Calculated properties

At the r2SCAN+rVV10 level, the reaction C4H9S* → C4H8 + SH* at a full inhibitor layer of butanethiol (bound by BuSH + OH* → C4H9S* + H2O; 5.5 per nm²) on (0001)-oriented wurtzite ZnO with a hydroxyl-terminated surface carrying 5.6 bridged OH groups/nm² (A = 1.44 nm² per cell) (remark: the polar slab has an unscreened field) shows a Bader charge of the reacting S atom at the transition state of -0.94 e and a Bader charge of the reacting H atom at the transition state of 0.27 e.